compound & space group & system & functional & wire-grid extinction ratio at 365 nm [dB] & wire-grid transmittance at 365 nm [%] \\
\hline
magnesium nickel boride (MgNi5B2) & Immm & - & Meep, on r2SCAN & 25.8 & 66 \\
La-Zn-Ga compound LaZnGa & P6_3/mmc & - & Meep, on r2SCAN & 20.7 & 65 \\
inverse perovskite Ti3InN & - & - & Meep, on r2SCAN & 25.8 & 66 \\
sodium zinc antimonide (NaZnSb2) & Pmmn & - & Meep, on r2SCAN+rVV10 & 32.5 & 64 \\
titanium gallium silicide (Ti2GaSi3) & C2 & - & Meep, on r2SCAN & 40.9 & 62 \\
Co(SO4)F & P-1 & gap: own, wavelength: 365, period: 100, width: 30, height: 150 & Meep, on r2SCAN+rVV10 & 6.6 & 71 \\
barium palladium platinum antimonide (BaPdPtSb2) & P4/nmm & - & Meep, on r2SCAN & 20.4 & 65 \\
Nb-Pt compound NbPt2 & Immm & - & Meep, on r2SCAN & 42.7 & 63 \\